Task: estimate the r²SCAN molecular dynamics result for the recoil ejection of I from the surface of Si(111), with one H on each top Si atom, then modified (H replaced by I: 7.8 per nm²) (kick along the outward normal to the I atom, which has 1 I-Si bond to the surface and is outermost, 1.15 nm² cell at 0 K, one trajectory after a recoil of 3.238 eV).
Answer: force on I at 23.68 fs (positive back toward the surface) 1.68 eV/Å, force on I at 51.5 fs (positive back toward the surface) 1.65 eV/Å, force on I at 87.27 fs (positive back toward the surface) 0.88 eV/Å, force on I at 131 fs (positive back toward the surface) 0.52 eV/Å and force on I at 178.69 fs (positive back toward the surface) 0.26 eV/Å